DFT results

Hf4MnZn3 in P4/mmm by r2SCAN → product of resistivity and electron mean free path along the least favourable axis 117 ×10⁻¹⁶ Ω m²
RuNi14Ge in Amm2, orthorhombic by r2SCAN → volume 11.0 A^3/atom
TaAgF6 in P-31c, trigonal by r2SCAN → elastic tensor component C11 12.9 GPa, elastic tensor component C12 5.2 GPa, elastic tensor component C13 9.8 GPa, elastic tensor component C33 21.5 GPa, elastic tensor component C44 10.4 GPa, elastic tensor component C15 -4.1 GPa
CaYZnIn in P4mm by r2SCAN → Drude plasma frequency 4.35 eV, root-mean-square Fermi velocity 6.59 ×10⁵ m/s, ρλ 18.0 ×10⁻¹⁶ Ω m², minimum plasma frequency 3.65 eV, maximum plasma frequency 4.66 eV, resistivity × MFP along the best axis 15.8 ×10⁻¹⁶ Ω m²